Simulation summary

We ran r2SCAN on a Cr3Si-type Nb₃Os(221) slab and found that its work function is 3.77 eV.